Formula	Space group	lab value	Functional	Result
Ta<sub>2</sub>SiP	P4mm	-	PET-OMat-S (machine-learned potential)	Voigt–Reuss–Hill shear modulus 72.91 GPa; VRH-averaged elastic modulus E 190.4 GPa; elastic tensor component C<sub>11</sub> 234.6 GPa; elastic tensor component C<sub>12</sub> 101.0 GPa; elastic tensor component C<sub>13</sub> 136.8 GPa; elastic tensor component C<sub>33</sub> 268.4 GPa
Sr2CuO2I	R-3m	-	PET-OMAD-S (machine-learned potential)	Voigt–Reuss–Hill shear modulus 17.36 GPa; VRH-averaged elastic modulus E 46.21 GPa; elastic tensor component C<sub>11</sub> 77.20 GPa; elastic tensor component C<sub>12</sub> 35.59 GPa; elastic tensor component C<sub>13</sub> 27.92 GPa; elastic tensor component C<sub>33</sub> 73.98 GPa
Lu<sub>3</sub>C<sub>2</sub>	P-3m1	-	PET-MAD-S 1.6 (machine-learned potential)	Voigt–Reuss–Hill shear modulus 44.92 GPa; VRH-averaged elastic modulus E 111.2 GPa; elastic tensor component C<sub>11</sub> 169.7 GPa; elastic tensor component C<sub>12</sub> 40.85 GPa; elastic tensor component C<sub>13</sub> 47.65 GPa; elastic tensor component C<sub>33</sub> 73.10 GPa
CaCdV<sub>2</sub>O<sub>7</sub>	C2	-	r2SCAN meta-GGA	Voigt–Reuss–Hill shear modulus 30.47 GPa; VRH-averaged elastic modulus E 81.88 GPa; highest Gamma-point phonon wavenumber of the calculated cell 933.3 cm-1; E<sub>mix</sub> (ref. Cd<sub>2</sub>V<sub>2</sub>O<sub>7</sub> and Ca<sub>2</sub>V<sub>2</sub>O<sub>7</sub>, both C2/m) 1.980 meV atom⁻¹; isotropic Poisson ratio (VRH) 0.344; longitudinal sound speed in the polycrystalline material 5.791 km/s
InGa<sub>2</sub>AlSb<sub>4</sub>	C2/m	-	MACE-MPA-0 (machine-learned potential)	Voigt–Reuss–Hill shear modulus 13.61 GPa; VRH-averaged elastic modulus E 37.21 GPa; isotropic Poisson ratio (VRH) 0.367; longitudinal sound speed in the polycrystalline material 3.210 km/s; aggregate shear-wave velocity V<sub>S</sub> 1.469 km/s; Debye temperature from elastic constants 167.9 K
B<sub>7</sub>P<sub>2</sub>As<sub>3</sub>Sb<sub>2</sub>	R3m	-	DFT (PBEsol)	Voigt–Reuss–Hill shear modulus 116.9 GPa; VRH-averaged elastic modulus E 271.4 GPa; elastic tensor component C<sub>11</sub> 297.9 GPa; elastic tensor component C<sub>12</sub> 54.59 GPa; elastic tensor component C<sub>13</sub> 41.58 GPa
MgCdCuInSe<sub>4</sub>	Cm	-	MACE-MPA-0 (machine-learned potential)	Voigt–Reuss–Hill shear modulus 15.80 GPa; VRH-averaged elastic modulus E 42.27 GPa; highest Gamma-point phonon wavenumber of the calculated cell 278.8 cm-1; E<sub>mix</sub> (ref. Mg<sub>2</sub>CuInSe<sub>4</sub> and Cd<sub>2</sub>CuInSe<sub>4</sub>, both Cm) 2.350 meV atom⁻¹; isotropic Poisson ratio (VRH) 0.338; longitudinal sound speed in the polycrystalline material 3.645 km/s
Li<sub>4</sub>Ge<sub>4</sub>As<sub>3</sub>P	R3m	-	PET-OMat-S (machine-learned potential)	Voigt–Reuss–Hill shear modulus 22.67 GPa; VRH-averaged elastic modulus E 55.38 GPa; elastic tensor component C<sub>11</sub> 90.88 GPa; elastic tensor component C<sub>12</sub> 18.95 GPa; elastic tensor component C<sub>13</sub> 17.58 GPa; elastic tensor component C<sub>33</sub> 36.11 GPa
Pb3HgSeTe3	Amm2	-	DFT (PBEsol)	Voigt–Reuss–Hill shear modulus 17.27 GPa; VRH-averaged elastic modulus E 43.76 GPa; isotropic Poisson ratio (VRH) 0.267; longitudinal sound speed in the polycrystalline material 2.546 km/s; aggregate shear-wave velocity V<sub>S</sub> 1.435 km/s; Debye temperature from elastic constants 150.1 K
CsLiPtF<sub>6</sub>	P312	-	DFT (PBEsol)	Voigt–Reuss–Hill shear modulus 10.19 GPa; VRH-averaged elastic modulus E 26.87 GPa; elastic tensor component C<sub>11</sub> 36.01 GPa; elastic tensor component C<sub>12</sub> 16.53 GPa; elastic tensor component C<sub>13</sub> 17.90 GPa
Y2ZrO5	Cmcm	-	SevenNet-0 (machine-learned potential)	Voigt–Reuss–Hill shear modulus 58.84 GPa; VRH-averaged elastic modulus E 155.0 GPa; isotropic Poisson ratio (VRH) 0.317; longitudinal sound speed in the polycrystalline material 6.629 km/s; aggregate shear-wave velocity V<sub>S</sub> 3.431 km/s; Debye temperature from elastic constants 469.0 K
ordered In<sub>0.375</sub>Ga<sub>0.625</sub>Sb	P3m1	-	PET-OMat-S (machine-learned potential)	Voigt–Reuss–Hill shear modulus 21.58 GPa; VRH-averaged elastic modulus E 54.78 GPa; elastic tensor component C<sub>11</sub> 69.25 GPa; elastic tensor component C<sub>12</sub> 28.16 GPa; elastic tensor component C<sub>13</sub> 19.45 GPa; elastic tensor component C<sub>33</sub> 83.73 GPa
YRu2GeAs	I4mm	-	MACE-MPA-0 (machine-learned potential)	Voigt–Reuss–Hill shear modulus 60.92 GPa; VRH-averaged elastic modulus E 159.1 GPa; elastic tensor component C<sub>11</sub> 229.2 GPa; elastic tensor component C<sub>12</sub> 79.90 GPa; elastic tensor component C<sub>13</sub> 100.6 GPa; elastic tensor component C<sub>33</sub> 209.9 GPa
ordered InP<sub>0.5</sub>Sb<sub>0.5</sub>	Pmn2<sub>1</sub>	-	DFT (PBEsol)	Voigt–Reuss–Hill shear modulus 24.13 GPa; VRH-averaged elastic modulus E 62.69 GPa; isotropic Poisson ratio (VRH) 0.299; Vickers hardness (empirical model) 3.644 GPa; longitudinal sound speed in the polycrystalline material 3.964 km/s; aggregate shear-wave velocity V<sub>S</sub> 2.123 km/s
LiSr<sub>2</sub>O<sub>6</sub>I	R-3	-	DFT (PBEsol)	Voigt–Reuss–Hill shear modulus 18.84 GPa; VRH-averaged elastic modulus E 52.69 GPa; elastic tensor component C<sub>11</sub> 120.5 GPa; elastic tensor component C<sub>12</sub> 82.34 GPa; elastic tensor component C<sub>13</sub> 48.58 GPa
Ir<sub>2</sub>In<sub>2</sub>B	Immm	-	PET-MAD-S 1.6 (machine-learned potential)	Voigt–Reuss–Hill shear modulus 80.24 GPa; VRH-averaged elastic modulus E 207.1 GPa; isotropic Poisson ratio (VRH) 0.291; longitudinal sound speed in the polycrystalline material 4.551 km/s; aggregate shear-wave velocity V<sub>S</sub> 2.472 km/s; Debye temperature from elastic constants 327.2 K
Cs<sub>2</sub>FeF<sub>5</sub>	P4/mmm	-	DFT (PBEsol)	Voigt–Reuss–Hill shear modulus 13.08 GPa; VRH-averaged elastic modulus E 33.18 GPa; highest Gamma-point phonon wavenumber of the calculated cell 493.3 cm-1; largest atomic spin magnetic moment 3.963 μB; isotropic Poisson ratio (VRH) 0.269; longitudinal sound speed in the polycrystalline material 3.195 km/s
MgBePb2As4	I-4	-	PET-OMAD-S (machine-learned potential)	Voigt–Reuss–Hill shear modulus 19.82 GPa; VRH-averaged elastic modulus E 52.41 GPa; elastic tensor component C<sub>11</sub> 63.33 GPa; elastic tensor component C<sub>12</sub> 40.31 GPa; elastic tensor component C<sub>13</sub> 41.04 GPa; elastic tensor component C<sub>33</sub> 71.89 GPa
CdZnAl<sub>4</sub>O<sub>8</sub>	F-43m	-	DFT (PBEsol)	Voigt–Reuss–Hill shear modulus 80.96 GPa; VRH-averaged elastic modulus E 213.1 GPa; elastic tensor component C<sub>11</sub> 260.2 GPa; elastic tensor component C<sub>12</sub> 159.2 GPa; elastic tensor component C<sub>44</sub> 111.2 GPa
Zr8Pt2AgAu	I4/mmm	-	EAM (force field)	Voigt–Reuss–Hill shear modulus 23.60 GPa; VRH-averaged elastic modulus E 66.43 GPa; highest Gamma-point phonon wavenumber of the calculated cell 181.7 cm-1; E<sub>mix</sub> (ref. Zr<sub>4</sub>PtAg and Zr<sub>4</sub>PtAu, both P4/mmm) -1.897 meV atom⁻¹; isotropic Poisson ratio (VRH) 0.407; longitudinal sound speed in the polycrystalline material 4.047 km/s
GaAl<sub>2</sub>BSb<sub>4</sub>	Amm2	-	PET-OMAD-S (machine-learned potential)	Voigt–Reuss–Hill shear modulus 29.93 GPa; VRH-averaged elastic modulus E 76.37 GPa; isotropic Poisson ratio (VRH) 0.276; Vickers hardness (empirical model) 4.520 GPa; longitudinal sound speed in the polycrystalline material 4.405 km/s; aggregate shear-wave velocity V<sub>S</sub> 2.451 km/s
AlN	R3m	AlN (P63mc): shear modulus 126 GPa (ceramic, hot-pressed), Knoop hardness 1200 kgf/mm² (ceramic, 100 g load); AlN (hexagonal, P63mc): Poisson's ratio 0.25 (ceramic); AlN (phase not stated): Young's modulus 310 GPa (ceramic, liquid-phase sintered)	r2SCAN meta-GGA	Voigt–Reuss–Hill shear modulus 134.2 GPa; VRH-averaged elastic modulus E 332.6 GPa; total energy per atom referenced to the wurtzite (B4) structure 15.07 meV atom⁻¹; isotropic Poisson ratio (VRH) 0.239; Vickers hardness (empirical model) 20.26 GPa
Na<sub>2</sub>LiInBr<sub>2</sub>Cl<sub>4</sub>	P1	-	PET-MAD-S 1.6 (machine-learned potential)	Voigt–Reuss–Hill shear modulus 8.88 GPa; VRH-averaged elastic modulus E 22.39 GPa; highest Gamma-point phonon wavenumber of the calculated cell 270.2 cm-1; E<sub>mix</sub> (ref. Na<sub>2</sub>LiInBr<sub>6</sub> and Na<sub>2</sub>LiInCl<sub>6</sub>, both R3) -1.064 meV atom⁻¹; isotropic Poisson ratio (VRH) 0.260; longitudinal sound speed in the polycrystalline material 3.047 km/s
Sc<sub>7</sub>Ti	P-6m2	-	PET-OMAD-S (machine-learned potential)	Voigt–Reuss–Hill shear modulus 30.98 GPa; VRH-averaged elastic modulus E 77.63 GPa; highest Gamma-point phonon wavenumber of the calculated cell 219.3 cm-1; mixing energy relative to Ti and Sc in the P63/mmc structure 41.15 meV atom⁻¹; isotropic Poisson ratio (VRH) 0.253; longitudinal sound speed in the polycrystalline material 5.297 km/s
In<sub>2</sub>GaAlP<sub>3</sub>Bi	Cm	-	MACE-MPA-0 (machine-learned potential)	Voigt–Reuss–Hill shear modulus 22.48 GPa; VRH-averaged elastic modulus E 60.16 GPa; isotropic Poisson ratio (VRH) 0.338; longitudinal sound speed in the polycrystalline material 4.317 km/s; aggregate shear-wave velocity V<sub>S</sub> 2.136 km/s; Debye temperature from elastic constants 239.5 K
Ag<sub>2</sub>Zn<sub>2</sub>AlInSe<sub>6</sub>	P1	-	PET-MAD-S 1.6 (machine-learned potential)	Voigt–Reuss–Hill shear modulus 18.56 GPa; VRH-averaged elastic modulus E 49.84 GPa; highest Gamma-point phonon wavenumber of the calculated cell 358.5 cm-1; E<sub>mix</sub> (ref. AgZnInSe<sub>3</sub> and AgZnAlSe<sub>3</sub>, both Cm) 0.803 meV atom⁻¹; isotropic Poisson ratio (VRH) 0.343; longitudinal sound speed in the polycrystalline material 3.821 km/s
GaAl5Sb6	Pmm2	-	r2SCAN meta-GGA	Voigt–Reuss–Hill shear modulus 32.78 GPa; VRH-averaged elastic modulus E 82.19 GPa; isotropic Poisson ratio (VRH) 0.254; Vickers hardness (empirical model) 4.950 GPa; longitudinal sound speed in the polycrystalline material 4.753 km/s
Ru<sub>3</sub>Al<sub>2</sub>Si	P4/mmm	-	SevenNet-0 (machine-learned potential)	Voigt–Reuss–Hill shear modulus 62.77 GPa; VRH-averaged elastic modulus E 171.4 GPa; elastic tensor component C<sub>11</sub> 293.9 GPa; elastic tensor component C<sub>12</sub> 159.5 GPa; elastic tensor component C<sub>13</sub> 174.5 GPa; elastic tensor component C<sub>33</sub> 307.1 GPa
Ta<sub>2</sub>NbWC<sub>3</sub>	R3m	-	PET-OMat-S (machine-learned potential)	Voigt–Reuss–Hill shear modulus 80.14 GPa; VRH-averaged elastic modulus E 219.2 GPa; elastic tensor component C<sub>11</sub> 466.9 GPa; elastic tensor component C<sub>12</sub> 162.4 GPa; elastic tensor component C<sub>13</sub> 200.2 GPa; elastic tensor component C<sub>33</sub> 418.2 GPa
ZrRuCl<sub>6</sub>	P31m	-	rVV10	Voigt–Reuss–Hill shear modulus 9.12 GPa; VRH-averaged elastic modulus E 23.52 GPa; elastic tensor component C<sub>11</sub> 27.79 GPa; elastic tensor component C<sub>12</sub> 8.03 GPa; elastic tensor component C<sub>13</sub> 8.49 GPa
RbClF2	C2/m	-	PET-MAD-S 1.6+D3(BJ) (machine-learned potential)	Voigt–Reuss–Hill shear modulus 7.64 GPa; VRH-averaged elastic modulus E 19.97 GPa; isotropic Poisson ratio (VRH) 0.306; longitudinal sound speed in the polycrystalline material 3.092 km/s; aggregate shear-wave velocity V<sub>S</sub> 1.634 km/s; Debye temperature from elastic constants 191.1 K
YAgSe<sub>2</sub>	C2	-	PET-OMAD-S (machine-learned potential)	Voigt–Reuss–Hill shear modulus 20.01 GPa; VRH-averaged elastic modulus E 54.06 GPa; isotropic Poisson ratio (VRH) 0.351; longitudinal sound speed in the polycrystalline material 3.761 km/s; aggregate shear-wave velocity V<sub>S</sub> 1.804 km/s; Debye temperature from elastic constants 209.5 K